Q: What does DFT-PBEsol give for LuSc3N4 (P-6m2) (remark: doubtful: the gap is so narrow that the bands may be inverted)?
A: The CBM effective mass is 0.30 m_0.

Q: What does HISS give for FrRb2TaO4 (I-42m)?
A: The V/N is 23.9 Å³/atom.

Task: estimate the BEEF-vdW result for Ti4C3N (Pm-3m).
Answer: calculated bandgap energy 0.00 eV

Q: What does SevenNet-l3i5 (machine-learned potential) give for Ru4Zn2SnGe (P4/mmm)?
A: The V/N is 14.5 Å³/atom.

Task: estimate the DFT-r2SCAN result for HfCuP (P-6m2).
Answer: density of states N(E) averaged over approximately EF ± 0.2 eV 0.090 states/eV per atom, polycrystalline shear modulus in the Voigt-Reuss-Hill approximation 90.05 GPa, aggregate Young's modulus Y (VRH) 230.6 GPa, elastic stiffness constant C11 304.9 GPa, elastic stiffness constant C12 151.9 GPa and elastic stiffness constant C13 110.4 GPa

Q: What does DFT-r2SCAN give for TiTaNi2Al4 (Pmm2) (-2% uniaxial strain along [001])?
A: The density of states N(E) averaged over approximately EF ± 0.2 eV is 0.715 states/eV per atom, the strain energy Es is 3.662 meV/atom and the tension-positive uniaxial stress is -3.820 GPa.

Q: What does HSE06+D3(BJ) give for MgBiSbF12 (P1)?
A: The V/N is 13.7 Å³/atom.

Task: estimate the PET-OMat-S (machine-learned potential) result for Pd2P (Fm-3m).
Answer: longitudinal sound speed in the polycrystalline material 4.623 km/s, S-wave velocity of the polycrystalline material 1.656 km/s and Debye characteristic temperature from elastic data 223.8 K

Q: What does DFT-r2SCAN give for Nb4B2SnGe (P-6m2)?
A: The 300 K lattice-scattering resistivity in the basal plane is 31.89 μΩ·cm, the ρph(300 K) along c is 36.78 μΩ·cm, the dimensionless electron–phonon coupling λel-ph is 0.371 and the electron mean free path (EMFP) at room temperature is 5.885 nm.

Q: What does DFT-HSE06 give for HfAuZnIn (F-43m)?
A: The calculated bandgap energy is 0.00 eV.

Task: estimate the DFT-r2SCAN result for CdHgSe2 (Cm) (+0.75% biaxial strain in the (001) plane).
Answer: strain energy Es 0.579 meV/atom and average in-plane normal stress (+ tensile, − compressive) 0.422 GPa

Q: What does DFT-HSE06 give for Y4ZrTiZn6 (C2/m)?
A: The total magnetic moment per atom is 0.03 μB/atom.

Task: estimate the DFT-PBEsol result for Mg2NBr (R-3m).
Answer: V/N 15.1 Å³/atom

Task: estimate the DFT-r2SCAN result for Rb2H4SeSI2 (Pmm2).
Answer: mass density 2.665 g/cm³, mean NN distance 2.116 Å, lattice parameter along the a axis 5.250 Å, b-axis length 10.10 Å, unit-cell parameter c 6.344 Å and average nearest-neighbor distance around Se (CN = 2) 1.479 Å

Task: estimate the DFT-r2SCAN result for SrCaPb2O6 (Pmc21) (remark: doubtful).
Answer: directional harmonic mean hole mass ⟨1/mh*⟩⁻¹ 1.020 m_0

Q: What does DFT-r2SCAN give for CdB2GeO6 (R-3)?
A: The V/N is 9.7 Å³/atom.

Task: estimate the DFT-HSE06 result for La2AuSi (Pmmm) (remark: without LO-TO splitting).
Answer: top zone-centre optical mode 222 cm^-1

Q: What does PET-OMat-S (machine-learned potential) give for Ta5Ru3 (Cmmm)?
A: The V/N is 16.4 Å³/atom.

Q: What does DFT-PBEsol give for Rh5Pd (P4/mmm)?
A: The ΔHf is 0.03 eV atom⁻¹.

Q: What does TM give for NaRb2TlF6 (R-3) (-1.5% biaxial strain in the (0001) plane)?
A: The strain energy Es is 2.112 meV/atom and the average in-plane normal stress (+ tensile, − compressive) is -1.002 GPa.

Q: What does DFT-HSE06 give for Sr2GeS4 (P21/m)?
A: The calculated minimum direct band gap is 3.521 eV.

Q: What does DFT-HSE06 give for K2Pd2PtTe4 (C2/m)?
A: The ΔHf is -0.80 eV atom⁻¹.

Q: What does DFT-r2SCAN give for AgAuSn (F-43m)?
A: The ΔHf is -0.05 eV atom⁻¹.

Q: What does DFT (LDA) give for Ge3Si7 (R3m) (+0.75% biaxial strain in the (0001) plane)?
A: The V/N is 20.9 Å³/atom.

Q: What does PET-OMat-S (machine-learned potential) give for Ir2PtNi (I-4m2)?
A: The bulk elastic modulus is 271 GPa.

Q: What does PET-OMat-S (machine-learned potential) give for MgCdSe2 (Cm)?
A: The ΔHf is -0.94 eV atom⁻¹.

Q: What does DFT-r2SCAN give for Ba2NF (R-3m) (at 8 GPa) (remark: without LO-TO splitting)?
A: The top zone-centre optical mode is 425 cm^-1.

Q: What does DFT-PBEsol give for Fr2K4I4BrCl (Cm)?
A: The bulk elastic modulus is 12 GPa.

Q: What does DFT-PBEsol give for V2Ag3 (I4/mmm)?
A: The elastic stiffness constant C33 is 193.5 GPa, the elastic stiffness constant C44 is 74.93 GPa, the Poisson's ratio (Voigt–Reuss–Hill average) is 0.368, the longitudinal sound speed in the polycrystalline material is 4.791 km/s, the S-wave velocity of the polycrystalline material is 2.189 km/s and the Debye characteristic temperature from elastic data is 296.9 K.

Q: What does PET-OMat-S+D3(BJ) (machine-learned potential) give for Al6As5Sb (P3m1)?
A: The bulk elastic modulus is 68 GPa.

Task: estimate the DFT-r2SCAN result for SrAgNiZn (R3m).
Answer: ΔHf -0.09 eV atom⁻¹

Task: estimate the DFT-HSE06 result for Sb3Se2 (R-3m) (-2.4% biaxial strain in the (0001) plane).
Answer: density of states N(E) averaged over approximately EF ± 0.2 eV 0.521 states/eV per atom and average in-plane normal stress (+ tensile, − compressive) -1.815 GPa